With r²SCAN, for the best-conducting or the mean polarisation, we obtain for HfTaB4 (Immm) (remark: above a zero of ε1 at 2.80 eV that is too damped to count) a lowest plasmon resonance energy (max-conductivity or avg. polarization) of 23.08 eV. With r²SCAN+rVV10, for the best-conducting or the mean polarisation, we obtain for CsCu2S2 (Imm2) a lowest plasmon resonance energy (max-conductivity or avg. polarization) of 1.72 eV. With r²SCAN, for the best-conducting or the mean polarisation, we obtain for PdSn4 (Im-3m) a lowest plasmon resonance energy (max-conductivity or avg. polarization) of 12.83 eV. With r²SCAN, for the best-conducting or the mean polarisation, we obtain for NaW2O6 (Fm-3m) a lowest plasmon resonance energy (max-conductivity or avg. polarization) of 2.04 eV. With r²SCAN, for the best-conducting or the mean polarisation, we obtain for ZrOsP (Pnma) a lowest plasmon resonance energy (max-conductivity or avg. polarization) of 21.95 eV. With r²SCAN, for the best-conducting or the mean polarisation, we obtain for CaMg2Cd2 (P4/mbm) a lowest plasmon resonance energy (max-conductivity or avg. polarization) of 9.48 eV. Calculations on ScMgAu2 (Fm-3m) (wavelength: 633, thickness: 10) with PBEsol, for the best-conducting or the mean polarisation (remark: above a zero of ε1 at 3.72 eV that is too damped to count) yield a lowest plasmon resonance energy (max-conductivity or avg. polarization) of 10.56 eV. With r²SCAN+rVV10, for the best-conducting or the mean polarisation, we obtain for Nb6RhPd (Pm-3) a lowest plasmon resonance energy (max-conductivity or avg. polarization) of 10.37 eV. With r²SCAN+rVV10, for the best-conducting or the mean polarisation, we obtain for B2 LiHg a lowest plasmon resonance energy (max-conductivity or avg. polarization) of 5.99 eV. With r²SCAN, for the best-conducting or the mean polarisation, we obtain for YPd2In (P6_3/mmc) (remark: above a zero of ε1 at 2.35 eV that is too damped to count) a lowest plasmon resonance energy (max-conductivity or avg. polarization) of 11.76 eV. With r²SCAN, for the best-conducting or the mean polarisation, we obtain for HfMoSi (Pnma) a lowest plasmon resonance energy (max-conductivity or avg. polarization) of 20.93 eV. With PBEsol, for the best-conducting or the mean polarisation, we obtain for Ta2SiTe2 (R3m) (wavelength: 633, thickness: 10) (remark: above a zero of ε1 at 0.56 eV that is too damped to count) a lowest plasmon resonance energy (max-conductivity or avg. polarization) of 18.95 eV. With r²SCAN, for the best-conducting or the mean polarisation, we obtain for LuNiGa5 (P4/mmm) a lowest plasmon resonance energy (max-conductivity or avg. polarization) of 14.97 eV. Calculations on PdAgCd2 (Fm-3m) with r²SCAN, for the best-conducting or the mean polarisation (remark: above a zero of ε1 at 2.82 eV that is too damped to count) yield a lowest plasmon resonance energy (max-conductivity or avg. polarization) of 7.86 eV. With r²SCAN, for the best-conducting or the mean polarisation, we obtain for Na2Sr2Hg (P4/nmm) a lowest plasmon resonance energy (max-conductivity or avg. polarization) of 4.48 eV. With r²SCAN+rVV10, for the best-conducting or the mean polarisation, we obtain for BaCd2 (Imma) a lowest plasmon resonance energy (max-conductivity or avg. polarization) of 7.77 eV.